## chromium sulfide chloride (F-43m)
r2SCAN+rVV10 results
computed smallest valence-to-conduction band separation at the same k-point: 1.67 eV

## RbBiClF6 (Cm)
HSE results
computed smallest valence-to-conduction band separation at the same k-point: 2.92 eV